Sc2AgTiN4 (space group P-6m2), neutral Ti-on-Ag antisite, 32-atom cell, from the pure elements by GGA-PBEsol => formation energy -7.08 eV
R8 germanium, $\mathrm{V_{Ge}}^{×}$ defect (site 2 of 2), 32-atom cell, from the pure elements by GFN1-xTB (tight binding) => formation energy 0.28 eV
gallium(III) phosphide (space group R$\bar{3}$m), $\mathrm{Ga_{P}}^{×}$ defect, under +0.75% of biaxial strain in the (0001) plane, 28-atom cell, P-rich by GGA-PBEsol => formation energy 2.33 eV
HfZrSi2O8 (space group I-4m2), neutral Si vacancy (site 1 of 2), 36-atom cell, from the pure elements by GGA-PBEsol => formation energy 15.24 eV
As$_{3}$B$_{2}$Ga (space group Cm), $\mathrm{V_{As}}^{×}$ defect (3-fold site), 30-atom cell, from the pure elements by r²SCAN => formation energy 2.63 eV
IGZO (space group R3m), $\mathrm{V_{O}}^{×}$ defect (next to 3 In and 1 Zn), 28-atom cell, from the pure elements by MACE-MPA-0 (machine-learned potential) => formation energy 4.59 eV
ordered In$_{0.5}$Al$_{0.5}$N (space group P3m1), $\mathrm{In_{Al}}^{×}$ defect, 36-atom cell, from the pure elements by MACE-MPA-0 (machine-learned potential) => formation energy 2.62 eV
CdHg$_{2}$SeTe$_{2}$ (space group P3m1), $\mathrm{Se_{Te}}^{×}$ defect (next to 1 Cd and 3 Hg), 24-atom cell, from the pure elements by r²SCAN+D3(BJ)-ATM => formation energy -0.19 eV
PtSe$_{3}$TeZr (space group P3m1), $\mathrm{Se_{Pt}}^{×}$ defect, 24-atom cell, from the pure elements by LAK (remark: doubtful: it includes the strain energy of another functional's geometry) => formation energy 2.56 eV
O$_{8}$SiSnZn$_{4}$ (space group I$\bar{4}$), $\mathrm{V_{Zn}}^{×}$ defect, 28-atom cell, from the pure elements by PET-OMat-S (machine-learned potential) => formation energy 5.97 eV
B2 ScRh (space group Pm-3m), neutral Rh-on-Sc antisite, 32-atom cell, Rh-rich by r²SCAN => formation energy 0.17 eV
ordered CdS$_{0.75}$Se$_{0.25}$ (space group P3m1), $\mathrm{Cu_{i}}^{×}$ defect, 32-atom cell, from the pure elements by PET-MAD-S 1.6 (machine-learned potential) => formation energy 1.11 eV
As$_{3}$Ga$_{2}$In (space group P3m1), $\mathrm{As_{Ga}}^{×}$ defect (site 2 of 2), 24-atom cell, from the pure elements by PBE+D3 (remark: doubtful: it includes the strain energy of another functional's geometry) => formation energy 1.68 eV
CrMo$_{3}$N$_{4}$ (space group P$\bar{6}$m2), $\mathrm{V_{Cr}}^{×}$ defect, 32-atom cell, from the pure elements by r²SCAN => formation energy 1.23 eV
C$_{3}$GeSi$_{4}$ (space group Amm2), $\mathrm{V_{Ge}}^{×}$ defect, 32-atom cell, from the pure elements by LAK (remark: doubtful: it includes the strain energy of another functional's geometry) => formation energy -1.29 eV
SnGeS2Se2 (space group C2/m), neutral Sn vacancy, 36-atom cell, from the pure elements by rev-vdW-DF2 (remark: doubtful: the cell, or its vacuum, may be too small for this result) => formation energy 2.95 eV
L11 CuPt, $\mathrm{O_{i}}^{×}$ defect, 32-atom cell, Pt-rich by GGA-PBE => formation energy 1.01 eV
NiPt$_{3}$Si$_{8}$Ti$_{4}$ (space group Pm), $\mathrm{V_{Ti}}^{×}$ defect (next to 2 Pt and 6 Si), 32-atom cell, from the pure elements by PET-OMAD-S (machine-learned potential) => formation energy 2.07 eV
willemite-II silicon nitride (space group I$\bar{4}$3d), $\mathrm{V_{N}}^{×}$ defect, 28-atom cell, N-rich by PET-OMat-S+D3(BJ) (machine-learned potential) => formation energy 4.80 eV
zirconium mononitride (space group I4/mmm), $\mathrm{V_{N}}^{×}$ defect, under -0.75% of biaxial strain in the (001) plane, 32-atom cell, Zr-rich by LDA (remark: doubtful: it includes the strain energy of another functional's geometry) => formation energy -0.38 eV
KLaO$_{6}$Ti$_{2}$ (space group P4/mmm), $\mathrm{V_{La}}^{×}$ defect, 40-atom cell, from the pure elements by PET-OMat-S (machine-learned potential) => formation energy 12.13 eV
MoS$_{2}$Te$_{2}$V (space group P3m1), neutral vanadium-on-Mo antisite defect, 24-atom cell, from the pure elements by PBE+D3(BJ) => formation energy -0.01 eV
ordered Hf$_{0.5}$Ti$_{0.5}$O$_{2}$ (space group Pmc2$_{1}$), $\mathrm{V_{O}}^{×}$ defect (next to 2 Ti), 24-atom cell, from the pure elements by SevenNet-0 (machine-learned potential) (remark: doubtful) => formation energy 5.81 eV
nickel cobalt sulfide (space group I4$_{1}$/amd), $\mathrm{V_{S}}^{×}$ defect, 28-atom cell, from the pure elements by MACE-MPA-0 (machine-learned potential) => formation energy 1.98 eV
gold, $\mathrm{C_{i}}^{×}$ defect, 27-atom cell, from the pure elements by r²SCAN (remark: doubtful: it includes the strain energy of another functional's geometry) => formation energy 4.91 eV
paratellurite (tellurium dioxide), $\mathrm{V_{O}}^{×}$ defect, 24-atom cell, Te-rich by GGA-PBE => formation energy 0.98 eV
InGa4Al3Sb6As2 (space group Pm), neutral Sb vacancy (site 6 of 6), 32-atom cell, from the pure elements by r²SCAN => formation energy 3.30 eV
ordered Zr$_{0.25}$Ti$_{0.75}$N (space group Pm$\bar{3}$m), $\mathrm{V_{Zr}}^{×}$ defect, 32-atom cell, from the pure elements by WC (remark: doubtful: it includes the strain energy of another functional's geometry) => formation energy 3.98 eV
Mg3ZnO4 (space group Pmm2), neutral O vacancy (site 1 of 4), under +0.75% of biaxial strain in the (010) plane ({0001} on the underlying hexagonal axes), 32-atom cell, from the pure elements by GGA-PBE (remark: doubtful: it includes the strain energy of another functional's geometry) => formation energy 5.11 eV
C$_{6}$Ta$_{5}$Zr (space group P$\bar{3}$m1), $\mathrm{V_{Ta}}^{×}$ defect (site 2 of 3), 36-atom cell, from the pure elements by r²SCAN (remark: doubtful) => formation energy 3.98 eV
ClCsITl (space group P4mm), $\mathrm{V_{Cs}}^{×}$ defect, 32-atom cell, from the pure elements by LDA (remark: doubtful: it includes the strain energy of another functional's geometry) => formation energy 4.31 eV
Ge$_{3}$N$_{8}$Zr$_{3}$ (space group R$\bar{3}$m), $\mathrm{V_{Zr}}^{×}$ defect (4-fold site), 28-atom cell, from the pure elements by rSCAN (remark: doubtful: it includes the strain energy of another functional's geometry) => formation energy 11.36 eV